Simulation summary

Ga2PAs (P-4m2), at the lattice parameters of In2PAs / PET-OMat-S (machine-learned potential) / lowest zone-center optical phonon frequency (negative if imaginary): 88.24 cm-1
niobium(IV) sulfide, ultrathin sheet, ε_biax = +3% in plane / MACE-MPA-0 (machine-learned potential) / lowest zone-center optical phonon frequency (negative if imaginary): 164.8 cm-1